Simulation summary

| Compound | Symmetry | Case | Functional | Remark | E_surf [J m-2] |
|---|---|---|---|---|---|
| Sc2SbS | Pnma | (001) surface, 13.1 Å film | DFT-r2SCAN | - | 1.47 |
| BaSrPBr(11-20) | R3m, No. 160 | 6.8 Å thick film | MS0 | doubtful: it includes the strain energy of another functional's geometry | 0.68 |
| Mg2Rh3In(010) | Cmmm, No. 65 | 13.2 Å thick film | PET-OMat-S (machine-learned potential) | - | 1.54 |
| ZrNi4P2(001) | P42/mnm, No. 136 | 8.9 Å thick film | MACE-MPA-0 (machine-learned potential) | - | 1.99 |
| WRhNi6 | I4/mmm | (100) surface, 5.5 Å film | DFT (LDA) | doubtful: it includes the strain energy of another functional's geometry | 3.21 |
| MgScHfFe | P4mm | (110) surface, 10.8 Å film | DFT (LDA) | doubtful: it includes the strain energy of another functional's geometry | 1.52 |
| YAu2In(10-10) | P63/mmc, No. 194 | 12.2 Å thick film | DFT-r2SCAN | - | 1.30 |
| Zr3Cr2N5(100) | C2/m, No. 12 | 17.5 Å thick film | DFT-PBEsol | - | 2.25 |
| AlNbO4 | P2/c | (001) surface, 12.2 Å film | DFT-PBEsol | - | 1.49 |
| Zr3Pd2In | P4/mmm | (110) surface, 6.6 Å film | DFT-HSE06 | doubtful: it includes the strain energy of another functional's geometry | 1.38 |
| Ta5Pt(100) | C2/m, No. 12 | 9.6 Å thick film | DFT-HSE06 | doubtful: it includes the strain energy of another functional's geometry | 3.74 |
| Zr4PdAu(110) | P4/mmm, No. 123 | 7.0 Å thick film | DFT-PBEsol | - | 1.92 |